First-principles data

* ZnCo4Sc (space group F-43m), ε_[111] = +4.5%, uniaxial: MS-B86bl near-Fermi-level density of states (DOS, window half-width ≈ 0.2 eV) 0.796 states/eV per atom, near-EF spin polarization -54.47 %, largest local magnetic moment (spin contribution) 1.563 μB, E(ε) − E(0) 3.456 meV per atom, axial stress under uniaxial loading (tensile positive) 4.899 GPa